We ran DFT-r2SCAN on Sc₆NbIn₅ (Cmmm) and found that its elastic constant C44 is 65.1 GPa, its elastic constant C55 is 65.7 GPa and its elastic constant C66 is 14.6 GPa.
We ran DFT-r2SCAN on BaNi₂Ga₂ (Fddd) and found that its E_form is -0.36 eV/atom.
We ran r2SCAN+U on Rb₂VF₄ (I4/mmm) and found that its energy above the convex hull is 0.0 meV atom⁻¹ and its density ρ is 4.10 g/cm3.
We ran DFT-r2SCAN on NiPdGe₂ (Pmn2₁) and found that its Vzz(Ni) is -1.02 ×10²¹ V/m², its asymmetry parameter of the electric field gradient at Ni is 0.82, its absolute value of eQV_zz/h at the nickel nucleus is 3.98 MHz, its frequency of the uppermost Ni NQR line is 2.20 MHz, its Vzz(Pd) is 3.05 ×10²¹ V/m² and its asymmetry parameter of the electric field gradient at Pd is 0.65.
When Ru₂FeAl (P4/mmm) is calculated with DFT-r2SCAN, the largest sphere-integrated spin magnetic moment is 2.97 μ_B.
We ran DFT-HSE06 on Ba₃U₂O₇ (C2) and found that its max. abs. magnetic moment per U atom (within atomic spheres) is 1.64 μ_B.
When Eu₃GdV₄O₁₆ (C222) is calculated with r2SCAN shifted to the HSE06 gap, the index of refraction along a at a wavelength of 589 nm is 2.11, the RI at 589 nm (along b) is 1.94 and the refractive index for 589 nm light polarised parallel to the c-axis is 1.92.
We ran r2SCAN+rVV10 on InZrTe₂ (R3m) and found that its volume is 29.1 A^3/atom.